Simulation summary

PBE0-D3(BJ) predicts that the gas-phase reaction Si(NH2)2(NMe2)2 → Si(NH2)(NMe2)2 + NH2 (remark: not checked against measurements) has a bond dissociation enthalpy at 298 K of 446.9 kJ/mol and a reaction entropy at 298 K and 1 bar of 195 J/(mol K).
ωB97M-V//PBE0-D3(BJ) gives the gas-phase reaction AsCl3 → AsCl2 + Cl a bond dissociation enthalpy at 298 K of 305.9 kJ/mol, a Gibbs energy of reaction at 298 K and 1 bar of 265 kJ/mol, a Gibbs energy of reaction at 500 K and 1 bar of 236 kJ/mol and a Gibbs energy of reaction at 700 K and 1 bar of 208 kJ/mol.
CCSD(T)//PBE0-D3(BJ) predicts that the gas-phase reaction Al(nPr)Cl2 → AlCl2 + nPr (remark: not checked against measurements) has a bond dissociation enthalpy at 298 K of 331.8 kJ/mol.
PBE0-D3(BJ) gives the gas-phase reaction MoFCl5 → MoCl5 + F a bond dissociation enthalpy at 298 K of 263.6 kJ/mol and a reaction entropy at 298 K and 1 bar of 144 J/(mol K).
ωB97M-V//PBE0-D3(BJ) gives the gas-phase reaction SnH2Me2 → SnH2Me + Me a bond dissociation enthalpy at 298 K of 290.5 kJ/mol, a Gibbs energy of reaction at 298 K and 1 bar of 243 kJ/mol, a Gibbs energy of reaction at 500 K and 1 bar of 210 kJ/mol and a Gibbs energy of reaction at 700 K and 1 bar of 176 kJ/mol.
ωB97M(2)//PBE0-D3(BJ) predicts that the gas-phase reaction Ca(OAc)2 → Ca(OAc) + OAc (remark: not checked against measurements) has a bond dissociation enthalpy at 298 K of 542.5 kJ/mol.
PBE0-D3(BJ) predicts that the gas-phase reaction GeMe3(NEtMe) → GeMe2(NEtMe) + Me has a bond dissociation enthalpy at 298 K of 311.0 kJ/mol and a reaction entropy at 298 K and 1 bar of 164 J/(mol K).
ωB97M(2)//PBE0-D3(BJ) gives the gas-phase reaction FeBr2 → FeBr + Br (remark: a ground state's spin is unsure) a bond dissociation enthalpy at 298 K of 395.2 kJ/mol.
ωB97M(2)//PBE0-D3(BJ) predicts that the gas-phase reaction ZrHCl3 → ZrCl3 + H (remark: not checked against measurements) has a bond dissociation enthalpy at 298 K of 284.9 kJ/mol.
PBE0-D3(BJ) gives the gas-phase reaction Zr(MeCp)(NEt2)3 → Zr(MeCp)(NEt2)2 + NEt2 (remark: not checked against measurements) a bond dissociation enthalpy at 298 K of 325.0 kJ/mol and a reaction entropy at 298 K and 1 bar of 221 J/(mol K).
ωB97M-V//PBE0-D3(BJ) gives the gas-phase reaction InCl2(hmds) → InCl2 + hmds (hmds: bis(trimethylsilyl)amido) (remark: not checked against measurements) a bond dissociation enthalpy at 298 K of 326.0 kJ/mol, a Gibbs energy of reaction at 298 K and 1 bar of 265 kJ/mol, a Gibbs energy of reaction at 500 K and 1 bar of 220 kJ/mol and a Gibbs energy of reaction at 700 K and 1 bar of 176 kJ/mol.
ωB97M(2)//PBE0-D3(BJ) gives the gas-phase reaction RhCp(chd) → Rh(chd) + Cp (chd: 1,3-cyclohexadiene) (remark: not checked against measurements; far from the other functionals; a structure keeps a stray imaginary mode) a bond dissociation enthalpy at 298 K of 490.4 kJ/mol.
r2SCAN-D4//PBE0-D3(BJ) gives the gas-phase reaction TiCl2(NH2)2 → TiCl2(NH2) + NH2 (remark: not checked against measurements) a bond dissociation enthalpy at 298 K of 344.3 kJ/mol.
ωB97M-V//PBE0-D3(BJ) predicts that the gas-phase reaction Ti(NMe2)(OMe)3 → Ti(OMe)3 + NMe2 (remark: not checked against measurements; unsure, as CCSD(T) disagrees) has a bond dissociation enthalpy at 298 K of 276.3 kJ/mol, a Gibbs energy of reaction at 298 K and 1 bar of 212 kJ/mol, a Gibbs energy of reaction at 500 K and 1 bar of 167 kJ/mol and a Gibbs energy of reaction at 700 K and 1 bar of 123 kJ/mol.
CCSD(T)//PBE0-D3(BJ) predicts that the gas-phase reaction WO2(OH)2 → WO2(OH) + OH (remark: not checked against measurements) has a bond dissociation enthalpy at 298 K of 489.2 kJ/mol.
ωB97M-V//PBE0-D3(BJ) gives the gas-phase reaction InH2(NMe2) → InH(NMe2) + H (remark: not checked against measurements) a bond dissociation enthalpy at 298 K of 306.9 kJ/mol, a Gibbs energy of reaction at 298 K and 1 bar of 270 kJ/mol, a Gibbs energy of reaction at 500 K and 1 bar of 245 kJ/mol and a Gibbs energy of reaction at 700 K and 1 bar of 219 kJ/mol.